TM run on MgYAuGa (F-43m), under uniaxial strain of +1% in the [110] direction (remark: doubtful: the cell may not be fully relaxed) finished: energy relative to the unstrained cell = 0.715 meV/atom, uniaxial stress, positive in tension = 1.139 GPa
PBEsol+SOC run on TiMo5Si4 (P4/mmm) finished: calculated band gap = 0.00 eV
MS0 run on Mg3Cu2In (P4/mmm), +0.75% biaxial strain in the (001) plane (remark: doubtful: the k-mesh, or the interpolation on it, may be too coarse) finished: energy relative to the unstrained cell = 0.518 meV/atom, mean in-plane stress, positive in tension = 0.012 GPa
DFT-HSE06 run on KAlO3 (P4mm) finished: calculated band gap = 0.00 eV